Computed values

Crystal	Space group	System	Theory	Calculated energy band gap [eV]	measured
orthorhombic ordered AlP₀.₂₅As₀.₅Sb₀.₂₅	Pmm2, #25	-	r2SCAN	0.99	-
orthorhombic KBiHf₂O₆	Amm2, #38	(001)-plane biaxial strain: +4.5%	HSE06@PBE	4.63	-
hexagonal InS	P-6m2, #187	-	GW (G0W0@PBE)	1.39	InS (β, orthorhombic, Pnnm): band gap = 2.07 eV (indirect)
greenockite (CdS)	-	-	LDA	1.03	band gap = 2.4 eV (greenockite)